Within WC, MgLa2C2 [I4/mmm] is found to have a 589 nm reflectivity of 42.75 %, a refractive index at a wavelength of 589 nm of 2.373, an optical constant k at λ = 589 nm of 2.281, a refractive index at a wavelength of 193 nm of 1.715 and an optical constant k at λ = 193 nm of 1.392.

Experimentally, CuInS2 (chalcopyrite, I-42d) has a refractive index of 2.6. CuAu-ordered copper indium sulfide [P-4m2, No. 115] was studied in r²SCAN0, where its 589 nm reflectivity equals 23.18 %, its refractive index at a wavelength of 589 nm equals 2.856, its optical constant k at λ = 589 nm equals 0.037, its refractive index at a wavelength of 193 nm equals 2.951 and its optical constant k at λ = 193 nm equals 1.329.

Within PBEsol, Cu2SiSe3 [Cm, No. 8] (Cm order with 50% unlike pairs) (remark: doubtful: it relaxed to a cell whose proportions differ from the given one's by over 8%) is found to have a 589 nm reflectivity of 34.09 %, a refractive index at a wavelength of 589 nm of 3.336, an optical constant k at λ = 589 nm of 1.203, a refractive index at a wavelength of 193 nm of 1.883 and an optical constant k at λ = 193 nm of 2.095.

Within LAK, CrB-type niobium monoboride (+3% biaxial strain in the (010) plane) is found to have a 589 nm reflectivity of 52.56 %, a refractive index at a wavelength of 589 nm of 3.121, an optical constant k at λ = 589 nm of 3.055, a refractive index at a wavelength of 193 nm of 1.931 and an optical constant k at λ = 193 nm of 2.171.